| Crystal | System | Functional | Remark | Log10 of the net rate per site in s⁻¹, ignoring competing reactions (150 °C) | Log10 of the net rate per site in s⁻¹, ignoring competing reactions (250 °C) | Log10 of the net rate per site in s⁻¹, ignoring competing reactions (350 °C) |
|---|---|---|---|---|---|---|
| a-SiO₂ with an OH site density of 4.1 sites/nm² | reaction O-[C3H9Si]* + SiH(NMe2)3 → O-SiH(NMe2)2* + [C3H9Si]NMe2 (SiH(NMe2)3 = tris(dimethylamino)silane) at a full inhibitor layer of (dimethylamino)trimethylsilane (bound by SiMe3(NMe2) + H* → SiC3H9* + C2H7N; 2.8 per nm²), less one molecule per cell,, 1.45 nm² cell, gas at 10 Pa | transition-state theory on HSE06-D3(BJ)//r2SCAN+rVV10 | not checked against measurements; one patch of a glass that a learned potential made; the slab has a lower form; with estimated vibrations | -26.0 | -21.6 | -18.6 |